DFT results

CPRu₂Sc (Cmcm) / PET-OMat-S (machine-learned potential) / E_f -0.61 eV/atom
VWMoMn (F-43m), neutral Mo vacancy, 32-atom cell / r2SCAN (remark: doubtful) / mean radial shift ⟨Δr⟩ of the defect's first neighbours (negative if inward) -0.068 Å / largest displacement of a host atom 0.101 Å
ordered CsNa₀.₅Li₀.₅Te (P4̄m2), substitutional I on the Te site, 1 out of 8 / LDA (remark: doubtful: it includes the strain energy of another functional's geometry) / energy of substitution 0.44 eV
MnN₂W (P6₃/mmc), neutral vacant W site, 32 atoms per supercell / rVV10 / average DOS within approximately ±0.4 eV of the Fermi level 0.519 states/eV per atom / spin polarization near the Fermi level -15.15 % / largest atomic spin magnetic moment 2.070 μB